Simulation summary

r²SCAN+DMFT at 600 K with a fixed double counting, paramagnetic, with an assumed rate for phonons gives MnB (space group Cmcm) a paramagnetic DMFT Seebeck coefficient at 600 K of 5 μV/K.
r²SCAN+DMFT at 600 K with a fixed double counting, paramagnetic, with an assumed rate for phonons predicts that Fe3AlSi2 (space group P-3m1) (double counting: fixed, bands: r2scan, kelvin: 600) (remark: with mostly assumed scattering) has a paramagnetic DMFT Seebeck coefficient at 600 K of -45 μV/K.
r²SCAN+DMFT at 600 K with a fixed double counting, paramagnetic, with an assumed rate for phonons predicts that LaCoNi4 (space group Cmmm) (remark: with mostly assumed scattering) has a paramagnetic DMFT Seebeck coefficient at 600 K of -12 μV/K.